Computed values

Calculations on LaPd3(110) on Ta(110), fit 2 with r2SCAN+rVV10 yield a W_sep of 4.18 J m⁻², a shortest interatomic distance across the interface of 2.53 angstrom and a work function of LaPd3 minus that of Ta of -0.614 eV.
Calculations on Hf2S(0001) on Mo3B2(201) with r2SCAN+rVV10 yield a W_sep of 4.88 J m⁻², a shortest interatomic distance across the interface of 2.33 angstrom and a work function of Hf2S minus that of Mo3B2 of -0.244 eV.
With r2SCAN+rVV10 with HSE06 band edges, we obtain for the Ta(110)/ZnSe(110) interface (remark: this method failed a lab check: a barrier's change between two metals on one substrate) an electron Schottky barrier of 0.363 eV and a hole Schottky barrier of 1.98 eV.
Calculations on In(101) on Fe3Si(100) with r2SCAN+rVV10 yield a W_sep of 2.56 J m⁻², a shortest interatomic distance across the interface of 2.64 angstrom and a work function of In minus that of Fe3Si of -0.288 eV.
Calculations on Pmmn Cu3Al(100) on P63/mmc InSe(0001) with r2SCAN+rVV10 with HSE06 band edges (remark: this method failed a lab check: a barrier's change between two metals on one substrate) yield an electron Schottky barrier of -0.148 eV and a hole Schottky barrier of 1.27 eV.
With r2SCAN+rVV10, we obtain for SiC(110) [F-43m] on SnTe(110), fit 4 a W_sep of 1.20 J m⁻², a shortest interatomic distance across the interface of 2.24 angstrom and an interfacial dipole of 0.576 eV.
With r2SCAN+rVV10 with HSE06 band edges, we obtain for the NbAs(101)/InGaO3(10-10) interface (remark: this method failed a lab check: a barrier's change between two metals on one substrate) an electron Schottky barrier of 0.0798 eV and a hole Schottky barrier of 3.22 eV.
With r2SCAN+rVV10, we obtain for SrAg5(11-21) on orthorhombic BiVO4(010) a shortest interatomic distance across the interface of 2.41 angstrom and an interfacial dipole of -1.30 eV.